Within RPBE//rev-vdW-DF2, SiHCl2/PF3-covered δ-Ni2Si(100) (b < a < c, Ni-terminated, 2.9 PF3/nm²) (supercell area of 1.05 nm²) (remark: the same calculation in rev-vdW-DF2 missed its lab check on clean surfaces; the layer rearranges into a higher form than its reference, and a lower one may exist) is found to have a formation energy (against HCl(g), SiH4(g) and H2(g)) of -1.86 eV and a change in adsorption energy from the clean surface (positive if weaker) of 0.47 eV.

Within PBEsol, polar orthorhombic HfO2 (space group Pca2_1) with 3.12% of the cations replaced by Sr and 3.12% by W (stress-free, one Hf30SrWO64 SQS, homogeneous ferroelectric reversal along the tetragonal-mediated path) (remark: not checked against measurements; probably an upper bound; the tetragonal structure is distorted) is found to have a switching barrier of 60.1 meV per formula unit.

gaseous AsO(OH)2 (name: dihydroxooxoarsenic) was studied in G0W0@ωB97X-D3(BJ)//ωB97X-D3(BJ) (remark: not checked against measurements), where its binding energy of occupied level 19 (counted from the highest, with levels of like energy grouped) equals 31.8 eV and its binding energy of occupied level 20 (counted from the highest, with levels of like energy grouped) equals 32.8 eV.

Within r²SCAN, an In atom (with a share of the trapped electrons; neighbours O at 2.14, 2.16 and 2.26 Å; nearest metal Zn at 2.56 Å; 3.63 Å from the defect) at interstitial H (charge -1; as a hydroxyl; nearest metals Zn at 2.3 Å, Zn at 2.4 Å, Ga at 2.6 Å, Zn at 2.6 Å and In at 3.0 Å) in amorphous oxide with a metal composition of In:Ga:Zn = 1:3:6 (remark: not checked against measurements; a learned potential made the glass; metals trap two of the electrons, and in HSE06 such forms are almost never as stable as charge +1; includes a lasting rearrangement of the glass; without the cell's charged background, about 0.2 eV higher per unit of positive charge; with the core hole its sign may differ) is found to have an initial-state In 1s binding-energy shift (relative to its element's mean in the defect-free film) of 0.32 eV and an initial-state In 1s binding-energy shift (relative to the same atom without the defect) of -0.13 eV.

A Ga atom (neighbours O at 1.85, 1.85 and 1.89 Å; H at 1.57 Å; nearest metal Ga at 2.97 Å; 1.57 Å from the defect) at interstitial H (charge -1; as H on metal; nearest metals Ga at 1.6 Å, Ga at 1.8 Å, Ga at 2.8 Å, Ga at 2.8 Å and Ga at 3.0 Å) in amorphous Ga2O3 was studied in r²SCAN (remark: not checked against measurements; a learned potential made the glass; usually not the lowest form at this charge; includes a lasting rearrangement of the glass; without the cell's charged background, about 0.2 eV higher per unit of positive charge; with the core hole its sign may differ), where its initial-state Ga 1s binding-energy shift (relative to its element's mean in the defect-free film) equals 0.05 eV and its initial-state Ga 1s binding-energy shift (relative to the same atom without the defect) equals 0.06 eV.

the aqueous cleavage of the Si-O bond of Si(OH)F2-OH by HF with H3O⁺ (3 further explicit waters, etchant at 1 mol/L, its parts already together, associative path) was studied in PBE0-D3(BJ)/SMD//B3LYP-D4 (remark: this method missed its lab check), where its log10 of the Eyring rate per bond in s⁻¹ (25 °C, 1 mol/L of preassociated etchant) equals 4.4.

Within HSE06, Au on Si's site next to Ga on Si's site in diamond cubic Si [Fd-3m] (charge 0, spin 1, about C3v symmetry, nucleus: Ga with 3 Si at 2.39 Å and 1 Au at 2.66 Å, part of the defect, 2.66 Å from the atom with the most spin) (remark: the ground state is unsure; the isotropic part lacks core polarization) is found to have a principal ⁶⁹Ga hyperfine value (smallest in size) of -23.9 MHz, a principal ⁶⁹Ga hyperfine value (middle in size) of -23.9 MHz and a principal ⁶⁹Ga hyperfine value (largest in size) of -29.6 MHz.

W–O bond cleavage in WO2(OH)-OWO2OH (a cluster model of WO3) by F⁻ in aqueous solution (explicit solvation by 4 further H2O, 1 mol dm⁻³ etchant, mechanism in which the metal first coordinates the new ligand) was studied in ωB97M-V/C-PCM//B3LYP-D4 (remark: this method missed its lab check; the metal has fewer neighbors than in many solids, so may react far more easily than its film; the metal may hold too few waters; ωB97M-V's barriers on metals are below measured ones; forms with a further bridge, which can be much lower, were left out), where its Gibbs energy barrier at 25 °C (largest rise from the reactants or any minimum reached first) equals 56.8 kJ/mol and its log10 of the Eyring rate per bond in s⁻¹ (25 °C, 1 mol/L of etchant) equals 2.8.

Within ωB97X-D3(BJ), the product complex of the gas-phase protolysis Ir(cod)Cp + HI → Ir(cod)I + CpH (singlet; cod: 1,5-cyclooctadiene) is found to have an entropy at 298 K and 1 bar relative to the separated reactants of -165.6 J/(mol K) and a total Hirshfeld charge on the first reactant's atoms of 0.22 e.

The v_Sc–C_i pair in intermetallic Al3Sc [Pm-3m] was studied in PBEsol + defect scattering theory (remark: not checked against measurements; probably only metastable against splitting into two defects), where its residual resistivity in the dilute limit equals 21.3 μΩ cm per at.%.

Within rev-vdW-DF2 on r2SCAN+rVV10 geometries, one Se atom on free-standing graphene with a divacancy rebuilt as three pentagons and three heptagons (remark: barely checked against measurements) is found to have a binding energy (at its deepest site, against the free atom, positive if bound) of 1.56 eV.

InGaZnO4 (R3m) with W on 6.25% of the Zn sites (7.7×10²⁰ cm⁻³) (crystal with Ga and Zn in separate layers, periodic array of neutral dopants, at the undoped r2SCAN lattice, site symmetry 3m, no spin-orbit coupling) was studied in TASK on r2SCAN geometries (remark: the same calculation in HSE06 missed its lab check), where its calculated change in the band gap on doping (between the host-like band edges) equals -0.014 eV.